DFT results

The removal of one surface atom as SiF2(g) on F-covered Si(100) at 10.2 F atoms/nm², starting from the clean p(2×2) buckled-dimer surface (surface area of 1.18 nm² per cell) was studied in HSE06//r2SCAN+rVV10 (remark: not checked against measurements; a rebuilt layer, which a real surface needn't reach; an upper bound), where its energy required for removal at the least strongly held site found, any ligands being taken from the surface equals 2.77 eV.
Within RPBE ΔSCF on r2SCAN+rVV10 geometries, a Cl atom (in Cl4Mo; bonded to Mo, and to Ru of the surface; one of 3 alike) of reacted MoCl5 (split into Cl4Mo (on Ru) and Cl (on Ru)) on Ru(0001) surface with a 1/4 ML p(2×2) oxygen adlayer in hcp hollow sites (θ = 0.99 nm⁻²) (remark: not checked against measurements; other products may be lower) is found to have a Cl 2p3/2 binding energy shift relative to Cl bonded to H in gas-phase HCl (work function of the adsorbate-free surface added) of -3.80 eV.
the gas-phase reaction ReCp(CO)2(NMe3) → ReCp(CO)2 + NMe3 was studied in a collision-limit estimate on CCSD(T)//PBE0-D3(BJ) (remark: not checked against measurements), where its log10 of the upper-bound first-order rate constant (s⁻¹) in the high-pressure limit at 200 °C equals -1.0, its log10 of the upper-bound first-order rate constant (s⁻¹) in the high-pressure limit at 300 °C equals 2.5 and its log10 of the upper-bound first-order rate constant (s⁻¹) in the high-pressure limit at 400 °C equals 5.0.
Within r2SCAN with HSE06 band edges, an In atom occupying a Cu lattice site in cuprite red copper oxide (remark: such peaks were too low in GaN) is found to have an emission peak energy for radiative electron capture in charge state +1 of 1.14 eV.